Simulation summary

LAK gives P(Ge) (site 7 of 7) in ordered Ge₃.₅Si₂.₅C in #160 (14.3% P) a density of states within about 0.4 eV of the Fermi level of 0.107 states/eV per atom.